DFT results

| Compound | System | Method | Remark | Vertical level above valence band of 4H-SiC (charge +2 to +1) [eV] | Relaxation energy after the vertical transition (charge +2 to +1) [eV] | Vertical level above valence band of 4H-SiC (charge +1 to +2) [eV] | Relaxation energy after the vertical transition (charge +1 to +2) [eV] | Mass-weighted displacement ΔQ between the charge states (+2/+1) [amu^½ Å] |
|---|---|---|---|---|---|---|---|---|
| Si vacancy near the interface of SiO2 on 4H-SiC(11-20) | 2.2 Å into the 4H-SiC from interface 2, at a site bonded to 4 C | HSE06 | one site in one model; the defect moves or rebonds away from this site; includes a wider rearrangement of the stack; this method missed its lab check | 1.63 | 0.43 | 0.75 | 0.45 | 0.8 |